Within LDA, SSe2TeZn4 [Pmm2] (under an applied pressure of 2 GPa) is found to have an atomic volume of 21.3 Å3/atom.
Cu2Li2MoO4 [C2/m] was studied in PBEsol+DMFT, where its largest lasting magnetic moment of any d shell in the paramagnetic regime equals 0.442 μ_B, its largest instantaneous d-shell magnetic moment equals 1.722 μ_B and its m*/m_band equals 1.250.
LiBi2NbO6 [P21/c] was studied in PBEsol, where its electron band mass equals 0.65 m_0.
CaIn2O6Si [Cc] (under an applied pressure of 6 GPa) was studied in HSE06, where its computed min. direct gap equals 3.964 eV.
Within SevenNet-l3i5 (machine-learned potential), Ir2NiSe4 [C2/m] is found to have a formation energy per atom of -0.19 eV per atom.
NaO6ScSn2 [P4/mmm] was studied in r²SCAN, where its electron band mass equals 0.36 m_0.
Within PBEsol, Ni7V [I4/mmm] is found to have a formation energy per atom of -0.13 eV per atom.
Within PET-OMat-S (machine-learned potential), Ni4Pd5 [C2/m] is found to have a lowest optical-branch frequency at the BZ center (negative for an imaginary mode) of 78.94 cm⁻¹.
Within rev-vdW-DF2, TiTe3 [P21/m] (+3% uniaxial strain along [100]) is found to have an atomic volume of 27.4 Å3/atom.
ClGaS [R3m] was studied in HSE06+D3, where its computed band gap Eg equals 3.93 eV.
Cl4FIn2Ti [P4/mmm] was studied in r²SCAN, where its net magnetic moment μ equals 0.12 μB per atom.
Within HSE06, Se4V3 [P-1] (uniaxial [100] strain of +2.25%) (remark: doubtful) is found to have a largest local spin magnetic moment μ_spin of 1.938 μ_B.
Within WC, Cu2HgS4Ti [I-42m] (uniaxial [100] strain of +0.75%) is found to have an electron band mass of 0.67 m_0.
Within HSE12, HfSTe7Zr3 [P3m1] (under an applied pressure of 6 GPa) is found to have a computed band gap Eg of 0.00 eV.
Within MACE-MPA-0 (machine-learned potential), Fe7InN2 [P4/mmm] is found to have a G_Hill of 77.38 GPa, a Hill-averaged Young's modulus of 201.2 GPa, a C11 of 269.4 GPa, a C12 of 103.5 GPa, a C13 of 125.8 GPa and a C33 of 258.8 GPa.
As2Br2SSe [Pm] was studied in rVV10, where its direction-averaged hole mass mh (harmonic mean) equals 1.636 m_0.
Within r²SCAN, AsSbSiZn [I2_12_12_1] is found to have a direction-averaged hole mass mh (harmonic mean) of 0.156 m_0.
Within r2SCAN0, In2P4SnZn [Amm2] is found to have a computed band gap Eg of 1.51 eV.
CrCoPt2 [P4/mmm] (+1.5% biaxial strain in the (001) plane) was studied in PBEsol (remark: doubtful), where its density of states within about 0.2 eV of the Fermi energy equals 1.030 states/eV per atom, its mean Fermi velocity ⟨vF⟩ equals 2.842 10⁵ m/s, its spin polarization near the Fermi level equals 89.54 %, its largest local spin magnetic moment μ_spin equals 2.649 μ_B, its total energy per atom referenced to zero strain equals 6.997 meV atom⁻¹ and its half-trace of the in-plane stress tensor (compression negative) equals 5.385 GPa.
MoCo3 [P4/mmm] was studied in vdW-DF2, where its density of states within about 0.2 eV of the Fermi energy equals 1.204 states/eV per atom, its spin polarization near the Fermi level equals -42.38 % and its largest local spin magnetic moment μ_spin equals 1.718 μ_B.
CsNa2TaSe3O [Cm] (at 1 GPa) was studied in PBEsol, where its direction-averaged hole mass mh (harmonic mean) equals 1.039 m_0.
TaV2 [Cmmm] was studied in r²SCAN, where its density of states within about 0.2 eV of the Fermi energy equals 1.506 states/eV per atom.
Within r²SCAN, C2PSeZr4 [P-6m2] is found to have a formation energy per atom of -1.35 eV per atom.
GaAl2B2Sb5 [R3m] (R3m order with 20% unlike pairs) was studied in PBEsol, where its atomic volume equals 24.4 Å3/atom.